Calculations on BaIr₂BP (space group #107) with HSE06 yield a DOS near EF (about ±0.4 eV) of 0.197 states/eV per atom.
With r²SCAN+rVV10, we obtain for Sn substituting for Fe in FeCo2Ga (space group Fm-3m) (1 in 8) a DOS near EF (about ±0.4 eV) of 0.458 states/eV per atom, a degree of spin polarisation around EF of -14.33 %, a total spin moment per cell of 37.16 Bohr magnetons and a highest spin magnetic moment among all atomic sites of 2.989 Bohr magnetons.
Calculations on TiMnGaC (space group #187) with r²SCAN+rVV10 yield a DOS near EF (about ±0.4 eV) of 0.594 states/eV per atom, a degree of spin polarisation around EF of 3.52 % and a highest spin magnetic moment among all atomic sites of 2.221 Bohr magnetons.
Calculations on Ir2BiO6 (space group P-31m) with optPBE-vdW (remark: not the ground state) yield a DOS near EF (about ±0.4 eV) of 0.634 states/eV per atom, a degree of spin polarisation around EF of -18.38 % and a highest spin magnetic moment among all atomic sites of 0.603 Bohr magnetons.
Calculations on Ba₄Cu₃O₆Se (space group #229) with LDA yield a DOS near EF (about ±0.4 eV) of 0.174 states/eV per atom.
With PBEsol, we obtain for a Zn dopant on a Pt site (Zn(Pt)) (site 2 of 3) in CoPt₅Ni₄ (space group #123) (with 10% zinc) a DOS near EF (about ±0.4 eV) of 1.347 states/eV per atom, a degree of spin polarisation around EF of -33.94 %, a total spin moment per cell of 10.67 Bohr magnetons and a highest spin magnetic moment among all atomic sites of 1.914 Bohr magnetons.
With HSE06, we obtain for Nb8ReN9 (space group Cm) (middle pair) a DOS near EF (about ±0.4 eV) of 0.199 states/eV per atom.
With LDA, we obtain for a neutral Ti-on-Ta antisite in Ti2Ta3Ge3 (space group P63/mcm) (32-atom cell) (remark: doubtful: the cells may differ in a second way, such as a distortion that only some of them made, so their differences needn't come from the stated change) a DOS near EF (about ±0.4 eV) of 0.710 states/eV per atom.